Simulation summary

Calculations on P<sub>Ga</sub> in GaInZnO<sub>4</sub> (R3m, No. 160) with r2SCAN with HSE06 band edges (remark: a further charge may be stable) yield a q<sub>max</sub> (stable charge states) of 2 e and a lowest stable charge state q of 0.00 e.
Calculations on a C atom (bonded to O and Ru, and to 3 Ru of the surface; one of 3 alike) of intact adsorbed tricarbonyl(1,3-cyclohexadiene)ruthenium on pristine Ru(0001) (surface concentration Γ = 0.99 nm⁻²) with r2SCAN ΔSCF on r2SCAN+rVV10 geometries (remark: not checked against measurements; at best metastable, as a reacted form is lower) yield a core-level C 1s binding-energy shift (relative to C bonded to O and Ru in gaseous Ru(chd)(CO)3, after adding the adsorbate-free surface's work function) of -2.60 eV, an initial-state part of the C 1s shift (relative to C bonded to O and Ru in gaseous Ru(chd)(CO)3, after adding the adsorbate-free surface's work function) of 0.55 eV and a final-state (screening) part of the C 1s shift (relative to C bonded to O and Ru in gaseous Ru(chd)(CO)3, after adding the adsorbate-free surface's work function) of -3.15 eV.
Calculations on an S atom (in C6H13S; bonded to C, and to 4 Mo of the surface) of reacted HexSH (split into C6H13S (on Mo) and H (on Mo)) on bare Mo(110) (coverage 0.89 per nm²) with r2SCAN on r2SCAN+rVV10 geometries (remark: other products may be lower) yield an atoms-in-molecules (AIM) charge on S in the ground state of -0.70 e, a q<sub>Bader</sub>(S) with the core hole (hole charge included) of -0.58 e and an adsorbate Bader electron gain in the core-hole state (overstates charge transfer) of 0.77.
Calculations on ZrO<sub>2</sub> (polar orthorhombic Pca2₁) doped with Ba on 3.12% of the cation sublattice and charge-balanced by vacancies on 1.56% of O sites (epitaxially strained to the (111) plane of the polar phase at +2% biaxial strain, in its own lowest-energy orientation, single Zr<sub>31</sub>BaO<sub>63</sub> SQS) with r2SCAN+rVV10 yield a cell volume per cation of 34.99 Å3 and an in-plane film stress, averaged over the two in-plane directions (tensile > 0) of 5.7 GPa.
With r2SCAN on HSE06 geometries, we obtain for Mg on Si's site next to a vacancy of O in α-quartz SiO2 (P3221) (charge +1, spin 1/2, about C1 symmetry, nucleus: O with 2 Si at 1.59 to 1.61 Å, 2.56 Å from the atom with the most spin) (remark: HSE06, which gave the structure, may spread the hole too far) a C<sub>Q</sub>(¹⁷O) of -4.66 MHz and a spin density integrated over the atom's Voronoi cell of 0.039 electrons.
Calculations on tricarbonyl(cycloheptatriene)molybdenum adsorbed on a-Si<sub>3</sub>N<sub>4</sub> with 4.3 NH<sub>2</sub>/nm² and 4.3 NH/nm² (lateral cell area 1.16 nm², under 10 Pa of gas) with transition-state theory on optB88-vdW//r2SCAN+rVV10 (remark: not checked against measurements; one patch of a glass that a learned potential made; the slab has a lower form) yield a log10 θ<sub>mol</sub>,eq (fractional, non-reactive) at 250 °C of -5.1.
Calculations on a nearest-neighbor V<sub>O</sub>–V<sub>O</sub> pair in ferroelectric orthorhombic HfO<sub>2</sub> (charge -1, spin 1/2, on the O site with 4 Hf at a mean 2.18 Å and the O site with 4 Hf at a mean 2.18 Å, about C1 symmetry, nucleus: Hf with 6 O at 2.04 to 2.23 Å, 3.84 Å from the atom with the most spin) with r2SCAN on HSE06 geometries (remark: hardly checked against measurements for such a metal; this charge is never the stable one; the electron may be partly the host's own; the orbital term is left out, and may be large; the isotropic part lacks core polarization) yield a ¹⁷⁷Hf isotropic hyperfine parameter a<sub>iso</sub> of 69.1 MHz and an axial part (A∥ − A<sub>iso</sub>)/2 of the ¹⁷⁷Hf hyperfine tensor of 5.36 MHz.
With HSE, we obtain for V_O + F near the interface of a-Al<sub>2</sub>O<sub>3</sub> on a-InGaZn<sub>4</sub>O<sub>7</sub> (1.0 Å into the a-InGaZn<sub>4</sub>O<sub>7</sub> from interface 1) (remark: one site in one model; a lower structure may be missing; not checked against measurements) an E<sub>b</sub> (positive if bound) vs. interstitial F 7.0 Å into amorphous InGaZn<sub>4</sub>O<sub>7</sub>, E<sub>F</sub> at the valence band maximum of amorphous InGaZn<sub>4</sub>O<sub>7</sub> of -1.19 eV, a binding energy of F relative to interstitial F at 7.0 Å into the amorphous InGaZn<sub>4</sub>O<sub>7</sub>, positive for bound, E<sub>F</sub> at the a-InGaZn<sub>4</sub>O<sub>7</sub> midgap of 1.28 eV and a binding energy of F relative to interstitial F at 7.0 Å into the amorphous InGaZn<sub>4</sub>O<sub>7</sub>, positive for bound, E<sub>F</sub> at the a-InGaZn<sub>4</sub>O<sub>7</sub> CBM of 1.37 eV.
Calculations on the gas-phase reaction ScCl → Sc + Cl with CCSD(T)//PBE0-D3(BJ) (remark: not checked against measurements; a ground state's spin is unsure; the program warned about an electronic state) yield a bond dissociation enthalpy, ΔH_298 of 438.1 kJ/mol.
With HSE06 on r2SCAN geometries, we obtain for an In atom (neighbours O at 2.06, 2.09, 2.16 and 2.24 Å; H at 2.25 Å; nearest metal Zn at 3.06 Å; 2.02 Å from the defect) at an O vacancy holding one H (charge 0; as H on metal; the missing O was bonded to 2 In and 1 Ga; nearest metals In at 1.7 Å, In at 2.0 Å, Ga at 2.2 Å, Zn at 3.4 Å and Zn at 3.5 Å) in amorphous In-Ga-Zn oxide (In:Ga:Zn = 1:3:2) (remark: not checked against measurements; a learned potential made the glass; this method's Ga and In couplings were 30 to 70% too small in two measured radicals; the isotropic part lacks core polarization; this form is never the stable one in HSE06) a ¹¹⁵In Fermi contact hyperfine coupling of 553 MHz, a principal ¹¹⁵In hyperfine coupling constant of least magnitude of 524 MHz, a ¹¹⁵In hyperfine coupling tensor principal component (intermediate in magnitude) of 527 MHz and a ¹¹⁵In hyperfine coupling tensor principal component (largest in magnitude) of 610 MHz.
Calculations on Ge<sub>P</sub> in zincblende BP (q = -1, n<sub>def</sub> = 1 × 10²⁰ cm⁻³, no scattering by free carriers) with HSE06 (partly with r2SCAN force constants) + T-matrix and Boltzmann transport (remark: the same calculation in r2SCAN missed its lab check on dopants that give free carriers) yield a suppression of the phonon thermal conductivity at 300 K of 60 % and a 1/κ<sub>defective</sub> − 1/κ<sub>pristine</sub> at 300 K of 2.8 m K/kW.
Calculations on the reaction SiHF2* → SiF2* + H* on Ni/Si-terminated NiSi(111) with rev-vdW-DF2 (remark: this method missed its lab check) yield a forward activation barrier from the adsorbed reactant of 0.30 eV.